DFT results

With r2SCAN, we obtain for an O atom (bonded to 1 In and 2 Ga; 3.01 Å from the defect) at interstitial H (charge -1; as a hydroxyl; nearest metals Zn at 2.6 Å, In at 2.6 Å, In at 2.7 Å, Ga at 3.0 Å and In at 3.4 Å) in amorphous InGaZnO4 (cooled at 270 K/ps) (remark: not checked against measurements; a learned potential made the glass; metals trap two of the electrons, and in HSE06 such forms are almost never as stable as charge +1; without the cell's charged background, about 0.2 eV higher per unit of positive charge; with the core hole its sign may differ) an initial-state ΔBE(O 1s) vs. the O mean in the defect-free film of 0.00 eV and an O 1s binding energy shift in the initial-state approximation, relative to the same atom without the defect of 0.03 eV.